[r²SCAN] 4H-SiC (P63mc) with Ga on 1.56% of the C sites (7.6×10²⁰ cm⁻³), periodic array of neutral dopants, site beside 4 Si (hexagonal), at the undoped r2SCAN lattice, site symmetry 3m (remark: not checked against measurements; another form is close in energy, and other methods may prefer it): interatomic distance from Ga averaged over its first nearest neighbors (1NN) = 2.167 angstrom, length of the shortest bond to gallium = 2.156 angstrom, maximum nearest-neighbour distance of Ga = 2.171 angstrom, Ga off-center displacement = 0.03 angstrom, net magnetisation per impurity atom = 1 Bohr magnetons, mean undoped-host bond length at the substitution site = 1.886 angstrom
[r²SCAN] F-43m SiGe host with gallium incorporated at 1.56% of the silicon lattice positions (3.7×10²⁰ cm⁻³), atomically ordered alloy, regular array of charge-neutral dopants, local symmetry -43m, undoped lattice constants from r2SCAN (remark: not checked against measurements): interatomic distance from Ga averaged over its first nearest neighbors (1NN) = 2.415 angstrom, Ga off-center displacement = 0.00 angstrom, mean undoped-host bond length at the substitution site = 2.402 angstrom